With HSE, we obtain for Al_{Hf} in monoclinic HfO₂ (P2₁/c) (in the q = -1 charge state) a dNN(Al–O) of 1.85 Å, a spring constant for stretching between aluminum and the closest oxygen atom of 5.3 eV/Å², an interatomic distance r_Al–O (2nd nearest O) of 1.92 Å, an Al–O stretching force constant for the 2nd nearest O atom of 2.9 eV/Å², a distance between Al and its 3rd closest O neighbor of 1.95 Å and a spring constant for stretching between aluminum and the 3rd closest oxygen atom of 0.9 eV/Å².